HISS predicts that a sheet of SrBiSe2F in P4/nmm, No. 129 (2 layers) has an electron affinity of 4.7 eV. r2SCAN meta-GGA gives a bismuth-on-nickel substitution (Bi_Ni) in Mg3NiO4 in Pm-3m, No. 221 (1 in 8) (remark: doubtful: the moment doesn't fit the electron count, so bands are partly filled on this k-mesh) a computed widest band gap in the vicinity of the Fermi level of 1.659 eV and a computed energy of the lowest unoccupied state relative to the highest occupied state of 0.000 eV. MS1 predicts that Zr2InC in R-3m has an electronic density of states near the Fermi level (within about 0.4 eV) of 0.327 states/eV per atom. r2SCAN meta-GGA predicts that MgPtPdAu in Pmmm, No. 47 has a unit-cell parameter a of 3.920 Å, a cell length b of 4.007 Å and a length of lattice vector c of 4.019 Å. PET-OMat-S+D3(BJ) (machine-learned potential) gives C14N2H6SeS in P1 an isotropic shear modulus μ (Hill approximation) of 18.11 GPa, a Young's modulus (Voigt–Reuss–Hill average) of 46.34 GPa, a highest Γ-point phonon frequency of the simulation cell of 3131 1/cm, an E_mix (ref. C7NH3S and C7NH3Se, both P1) of 0.348 meV atom⁻¹ and a Poisson's ratio (Hill) of 0.279. r2SCAN meta-GGA gives CaAu3Zn3 in P63/m a formation energy per atom of -0.4 eV atom⁻¹. GGA-PBEsol gives a zirconium-on-tantalum substitution (Zr_Ta) in TaW7 in P4/mmm, No. 123 (1 in 4) a ΔE_sub of 0.5 eV. r2SCAN meta-GGA gives the (100) surface of ZrAu2 in I4/mmm (5.3 Å film) a computed bandgap energy of 0.0 eV. HSE06+D3(BJ) gives a sheet of TaPtSe3Te in Cm (1 layer) a computed bandgap energy of 0.0 eV. SevenNet-l3i5+D3(BJ) (machine-learned potential) predicts that La2Al2SiGeO10 in C2, No. 5 has a highest Γ-point phonon frequency of the simulation cell of 889.5 1/cm. GGA-PBEsol predicts that neutral antisite selenium on the sulfur sublattice (Se_S) in SnSSe in C2, No. 5 (36-atom cell) has an average displacement of first-nearest-neighbor atoms away from the defect site of 0.026 Å and a maximum host-atom displacement of 0.081 Å. r2SCAN meta-GGA gives a platinum-on-tungsten substitution (Pt_W) in hexagonal tungstia in P6/mmm, No. 191 (16.7% Pt) a net spin magnetisation per cell of 2 μB and a max. atomic spin moment ms of 0.535 μB. GGA-PBEsol predicts that chalcopyrite copper gallium ditelluride has a formation energy per atom of -0.3 eV atom⁻¹. Experimentally, it has a formation enthalpy of -168.2 kJ/mol. GGA-PBEsol gives Pt2NiIn4 in R-3m, No. 166 a cell volume per atom of 20 Å3/atom. r2SCAN meta-GGA gives the (11-20) surface of AuIn4Sb in R-3m (4.6 Å film) (remark: doubtful) an electronic density of states near the Fermi level (within about 0.2 eV) of 0.395 states/eV per atom. optB86b-vdW predicts that the (001) surface of TiCoAl in Cmcm (8.0 Å film) (remark: doubtful: it includes the strain energy of another functional's geometry) has a surface energy of 2.2 J/m^2.